First-principles data

Calculations on tetragonal ZnFe2CrN (P4/mmm, No. 123) with DFT-PBEsol yield a compression modulus of 206 GPa.

With PET-OMAD-S (machine-learned potential), we obtain for trigonal Mg6Ca2SrN6 (P-31m, No. 162) a compression modulus of 106 GPa.

With PET-OMat-S (machine-learned potential), we obtain for orthorhombic Cu4Ni2PtRh (Fmm2, No. 42) a compression modulus of 176 GPa.

Calculations on trigonal Zn4Hg2Se3Te3 (P3m1, No. 156) with Stillinger-Weber (force field) yield a compression modulus of 58 GPa.